Simulation summary

1. bare TiN(100) vs. amorphous SiO2 (4.1 OH nm⁻²), initial uptake of tricarbonyl(trimethylenemethane)ruthenium after the inhibitor benzotriazole (100 Pa; a full layer wherever it stays), precursor at 10 Pa: transition-state theory on rev-vdW-DF2//r2SCAN+rVV10 (no better than guessing on published processes) (remark: this method missed its lab check on sticking probabilities; first steps on ideal surfaces, not a film's selectivity; one patch of a glass that a learned potential made; the reference surface relaxed to a lower form; the slab has a lower form; this approach missed its lab check on selectivity; uptake on SiO2 is rough; uptake on TiN(100) is rough) log10 of the uptake rate on TiN(100) over that on SiO2 (150 °C) -65.2, log10 of the uptake rate on TiN(100) over that on SiO2 (250 °C) -52.8, log10 of the uptake rate on TiN(100) over that on SiO2 (350 °C) -44.5